First-principles data

| Compound | Symmetry | System | Theory | Remark | Result |
|---|---|---|---|---|---|
| TiPBr | P-6m2 | +1.5% biaxial strain in the (0001) plane | LDA | - | total energy per atom referenced to zero strain 4.506 meV per atom; average in-plane stress (tensile positive) 2.270 GPa |
| hunchunite (PbAu2) | - | under biaxial strain of +3.6% in the (110) plane, other dimensions fixed | WC | - | total energy per atom referenced to zero strain 34.50 meV per atom; average in-plane stress (tensile positive) 6.573 GPa |
| ordered NaCl0.8Br0.2 | R-3m | ε_biax = -1.2% in the (11-20) plane | PBEsol | - | total energy per atom referenced to zero strain 1.014 meV per atom; average in-plane stress (tensile positive) -0.594 GPa |
| WMo | Cmmm | +2% biaxial strain in the (001) plane | MACE-MPA-0 (machine-learned potential) | - | total energy per atom referenced to zero strain 19.16 meV per atom; average in-plane stress (tensile positive) 9.286 GPa |
| ordered Si0.5Ge0.5 | P3m1 | under uniaxial strain of +2% in the [0001] direction, other dimensions fixed | PBEsol | - | total energy per atom referenced to zero strain 4.467 meV per atom; uniaxial normal stress (compression negative) 3.294 GPa |
| B2 ruthenium aluminide | - | uniaxially strained by +0.8% along [001] | PET-MAD-S 1.6 (machine-learned potential) | - | total energy per atom referenced to zero strain 0.597 meV per atom; uniaxial normal stress (compression negative) 1.778 GPa |
| Ga4SbAs3 | P-43m | +1.5% uniaxial strain along [110] | GFN1-xTB (tight binding) | - | total energy per atom referenced to zero strain 1.205 meV per atom; uniaxial normal stress (compression negative) 1.026 GPa |
| hcp rhodium | P6_3/mmc | uniaxially strained by -0.5% along [0001] | GFN1-xTB (tight binding) | - | total energy per atom referenced to zero strain 0.221 meV per atom; uniaxial normal stress (compression negative) -0.655 GPa |
| Ti | Fm-3m | +1.5% biaxial strain in the (110) plane | PET-OMat-S (machine-learned potential) | - | total energy per atom referenced to zero strain 2.952 meV per atom; average in-plane stress (tensile positive) 1.686 GPa |
| In2CS | P3m1 | ε_biax = +1% in the (0001) plane | PBE | - | total energy per atom referenced to zero strain 2.012 meV per atom; average in-plane stress (tensile positive) 1.580 GPa |
| InYN2 | Cm | ε_biax = +3.6% in the (010) plane | PBEsol | doubtful | total energy per atom referenced to zero strain 34.94 meV per atom |
| R8 silicon | - | uniaxially strained by +0.5% along [0001] | r2SCAN | - | total energy per atom referenced to zero strain 0.186 meV per atom; uniaxial normal stress (compression negative) 0.673 GPa |
| ZrAl4C4 | P-3m1 | uniaxially strained by -1% along [1-100] | SevenNet-0 (machine-learned potential) | - | total energy per atom referenced to zero strain 0.911 meV per atom; uniaxial normal stress (compression negative) -2.446 GPa |
| SnZrSi2O8 | Immm | ε_biax = -1.5% in the (001) plane | CHGNet 0.3.0 (machine-learned potential) | - | total energy per atom referenced to zero strain 9.939 meV per atom; average in-plane stress (tensile positive) -10.39 GPa |
| alpha-lithium aluminate | - | uniaxially strained by -1% along [0001] | PBEsol | - | total energy per atom referenced to zero strain 0.568 meV per atom; uniaxial normal stress (compression negative) -2.383 GPa |
| BiTe | R-3m | +1.5% biaxial strain in the (0001) plane | PET-MAD-S 1.6 (machine-learned potential) | doubtful: it relaxed to a cell whose proportions differ from the given one's by over 8% | total energy per atom referenced to zero strain 1.296 meV per atom; average in-plane stress (tensile positive) 0.358 GPa |